Computed values

r²SCAN gives a neutral Pd monovacancy in IrPdSi (F4̄3m, No. 216) (48-atom supercell) an average displacement of first-nearest-neighbor atoms away from the defect site of -0.163 Å and a maximum host-atom displacement of 0.163 Å.
HISS gives a (010) slab of FeSeS (P2₁/c, No. 14) (film thickness 13.8 Å) (remark: doubtful: the k-points may have missed a band edge, or a crossing of bands) a VBM depth below vacuum of 6.03 eV.